Computed values

We ran binary-encounter-Bethe (BEB) theory on G0W0 levels//ωB97X-D3(BJ) on gaseous Ni(NMe2)2 (name: bis(dimethylamido)nickel) (remark: not checked against measurements; a ground state's spin is unsure) and found that its total electron-impact ionization cross section at 8 eV is 0.122 Å², its total electron-impact ionization cross section at 10 eV is 0.751 Å², its total electron-impact ionization cross section at 12 eV is 1.67 Å², its total electron-impact ionization cross section at 15 eV is 3.60 Å², its total electron-impact ionization cross section at 20 eV is 8.01 Å² and its total electron-impact ionization cross section at 30 eV is 14.4 Å².